Computed values

compound, space group, case, functional, remark, result
"aqueous conversion of [Ge(C6H4O7)(OH)2(H2O)]²⁻ (octahedral, singlet, ligand bound by 1 alcohol O and 2 carboxyl O) to [Ge(C6H5O7)(OH)3]²⁻ (octahedral, singlet, ligand bound by 1 alcohol O and 2 carboxyl O, protonated at carboxyl O)", -, "balanced by liquid water; ligand, in any protonation state: citrate", ωB97M-V/SMD//B3LYP-D4 with no outer waters, not checked against measurements, standard-state Gibbs free energy change (25 °C) -11.9 kJ/mol
Os, P63/mmc, "free-standing 2.12 nm diameter [2-1-10] nanowire, 69 atoms per repeat", r2SCAN, not checked against measurements, E − E_bulk per atom at 0 K 0.614 eV atom⁻¹; excess energy per unit nominal surface area at 0 K 3.71 J/m2
free-standing slab model of the anatase (I41/amd) TiO₂ (100) surface containing 3 cation layers, -, bare surfaces, r2SCAN on r2SCAN+rVV10 geometries, not checked against measurements; it may have no barrier to the lower form; these methods wrongly put other TiO2 phases below rutile; only metastable, "E − E_bulk(rutile, P42/mnm) 607.6 meV per cation"
polar orthorhombic HfO₂ (space group Pca2_1) with 6.25% of the cations replaced by La and 6.25% by Nb, -, "biaxially strained (0%) (001) film, one Hf₂₈La₂Nb₂O₆₄ special quasi-random supercell, monodomain state, direction 1 the long axis and direction 3 the polar axis, with P measured from fluorite", r2SCAN+rVV10, not checked against measurements, "effective thin-film piezoelectric coefficient d33,f (substrate-clamped, along the surface normal) -4.33 pm/V"
gaseous HfI2, -, name: hafnium diiodide, ωB97M-V//ωB97X-D3(BJ), spin-contaminated, E(triplet) − E(singlet) 0.45 eV
"α-AlF₃(011̄2), six-coordinated site", -, "ligand transfer F* + Si(CH3)4 → CH3* + SiF(CH3)3, which hands CH3 to a top Al atom (originally bonded to 6 F), lateral cell area of 1.92 nm²", rev-vdW-DF2//r2SCAN+rVV10, not checked against measurements, "initial-state adsorption energy E_ads (negative values indicate binding) -0.74 eV; ΔE from separated reactants to adsorbed products, prior to desorption 0.38 eV; net reaction energy including product desorption, relative to the separated reactants, for the lowest-energy surface form found 0.42 eV"
polar orthorhombic (Pca21) ZrO2 with Ba on 3.12% of the cation sites and compensating vacancies on 1.56% of the O sites, -, "(001) film at -1% biaxial strain, one quasi-random Zr31BaO63 cell, uniform polarization reversal with the polar and spacer layers swapping roles", LDA, not checked against measurements, "switching barrier E_b 55.6 meV per formula unit; relative energy of the reversed state (initial state = 0, dopants not redistributed) 33.7 meV per formula unit; spontaneous polarisation along c, taken as half the switched charge 54.2 μC/cm2"
interstitially incorporated Sn in amorphous TiN, -, "largest interstitial voids as initial sites, relaxed, arithmetic mean over sites", r2SCAN, a learned potential made the glass, Bader charge of Sn at the saddle point of the lowest-barrier hop 0.13 e; V_B(Sn) at the TS of the lowest-E_a hop 22.6 Å3; magnetic moment of Sn at the saddle point of the lowest-barrier hop 0.0 μB; d_NN(Sn) at the saddle point of the lowest-barrier hop 2.17 angstrom
NbSi2, P6222, "randomly placed Nb vacancies, 12.2 per 100 lattice sites, or 37% of the Nb sites", PBEsol, -, shortest Nb–Nb distance 3.02 angstrom; shortest Nb–Si distance 2.48 angstrom; shortest Si–Si distance 2.36 angstrom
aqueous cleavage of the Hf-O bond of Hf(OH)3-OZr(OH)3 (a cluster model of doped or mixed HfO2) by HCl, -, "route starting with metal binding of the new group, in 1 M pre-associated etchant with 3 extra explicit solvent waters", LC-ωPBE-D3(BJ)/SMD//B3LYP-D4, "this method missed its lab check; includes the metal's uptake of water; the metal may hold too few waters; forms with a further bridge, which can be much lower, were left out", "Gibbs free energy of association of the separated reactants into the reactant complex at 25 °C -107.3 kJ/mol; Gibbs free energy of the first transition state (Hf-Cl bond formation) relative to the separated reactants at 25 °C -83.6 kJ/mol; intermediate free energy referenced to the free reactants (bond not yet broken, entering group other than water bonded to the metal, 25 °C) -133.6 kJ/mol; Gibbs free energy of TS2 (Hf–O bond cleavage) relative to the separated reactants at 25 °C -55.7 kJ/mol; product-complex free energy at 25 °C, referenced to the free reactants -101.1 kJ/mol"
a-InGaZnO₄ at a low density of 5.53 g/cm³, -, "Zn atom (bonded to 4 O; 2.78 Å from the defect) at an O vacancy (charge +2; the missing O was bonded to 1 In and 3 Zn; nearest metals Zn at 2.1 Å, In at 2.2 Å, Zn at 2.7 Å, Zn at 2.8 Å and Ga at 3.3 Å)", r2SCAN, "not checked against measurements; a learned potential made the glass; without the cell's charged background, about 0.2 eV higher per unit of positive charge; with the core hole its sign may differ", initial-state Zn 1s core-level binding energy shift relative to the Zn average in the defect-free film 0.13 eV; initial-state ΔBE(Zn 1s) vs. the same atom without the defect 0.34 eV
"Si(111), with one H on each top Si atom", -, "etch step (*Si)SiCl3 + HCl(g) → *SiH + SiCl4(g) (HCl breaking the last Si-Si back bond; once the site has reacted with 2 HCl), 1.15 nm² cell", transition-state theory on HSE06-D3(BJ)//r2SCAN+rVV10, r2SCAN+rVV10 missed its lab check on barriers; a higher saddle may lie on the way; other bonds change too, log10 of the reaction rate per free site (s⁻¹) from the gas at 1 Torr and 25 °C -24.8; log10 of the reaction rate per free site (s⁻¹) from the gas at 1 Torr and 250 °C -12.8; log10 of the reaction rate per free site (s⁻¹) from the gas at 1 Torr and 600 °C -6.4; log10(k/s⁻¹) from the adsorbed state at 25 °C -19.2; log10(k/s⁻¹) from the adsorbed state at 250 °C -6.1